Computed values

According to DFT (r2SCAN), substitutional In on the Mg site (In_{Mg}) in antifluorite Mg2Pb (1 out of 16) has a lattice constant a of 6.858 Å, a mean distance from the doped site to its 4 nearest neighbours of 3.036 Å and a change in volume per atom of 1.686 %.
According to DFT (r2SCAN), a Ga3PAs2(010) slab (space group Imm2) (d_slab = 18.0 Å) has an electron affinity of 3.99 eV.
At the PBE+D3(BJ) level, a sheet of Janus SnSSe (N = 2 layers) shows a mean distance to the nearest neighbour of 2.642 Å, a height between the outermost atoms of 9.002 Å and a mean spacing of the layers of 5.922 Å.
At the vdW-DF2 level, the (110) facet of NaTl intermetallic (space group Pm-3m) (d_slab = 8.1 Å) (remark: doubtful: it includes the strain energy of another functional's geometry) shows a surface energy of 0.35 J/m².
According to DFT-PBEsol, a CsCl-type FeRh(110) slab (d_slab = 8.4 Å) has a net magnetic moment of 2.11 μB per atom.
At the rev-vdW-DF2 level, Ga4TeSeS2 (space group Cm) shows a formation energy of -0.55 eV per atom.
At the vdW-DF2 level, the (110) surface of MnP-type NiSi (space group Pnma) (4.2 Å film) shows a work function of 4.84 eV. In the lab, NiSi (Pnma) shows a work function of 4.82 eV.
At the MACE-MPA-0 (machine-learned potential) level, Hf2Ti3CN4 (space group R-3m) shows a shear modulus (Hill average) of 169.5 GPa, a Young's modulus (Hill average) of 421.7 GPa, an elastic constant C11 of 498.8 GPa, an elastic constant C12 of 168.2 GPa, an elastic constant C13 of 161.8 GPa and an elastic constant C33 of 487.9 GPa.
According to DFT-PBEsol, cadmium indium aluminum oxide (CdInAlO4) (space group Imma) has a lattice constant a of 6.016 Å, a lattice constant b of 6.359 Å and a lattice constant c of 8.881 Å.
According to DFT (r2SCAN), B11 TiCu has a density of states within about 0.2 eV of the Fermi level of 0.582 states/eV per atom and a mean Fermi velocity of 3.924 10⁵ m/s.
According to DFT (r2SCAN), face-centered cubic Ir has a lattice constant a of 3.854 Å. Experimentally, it has a = 3.84 Å.
At the PET-OMat-S (machine-learned potential) level, substitutional In on the Si site (In_{Si}) (site 1 of 2) in ordered Ta0.5Nb0.5SiC2 (space group P3m1) (1 out of 8) shows a substitution energy of 1.75 eV.
According to hybrid DFT (HSE06), Sb2Te3 (space group R-3m) ((0001) biaxial strain, ε_∥ = -1%) has a calculated widest gap near the Fermi level of 0.283 eV and a calculated gap between filled and empty levels of 0.283 eV. Measurements on unstrained Sb2Te3 (rhombohedral, R-3m) find a band gap of 0.3 eV.
According to DFT (LDA), Sn2CGe (space group P3m1) has a volume of 21.7 Å³ per atom.
According to DFT (LDA), an ordered PtGe0.5Si0.5(110) slab (space group Pmc21) (d_slab = 9.3 Å) has a work function of 5.03 eV.
At the PBE+D4 level, BaCa2NBi (space group P4/mmm) shows a highest zone-centre vibration of the computed cell of 283.4 cm⁻¹.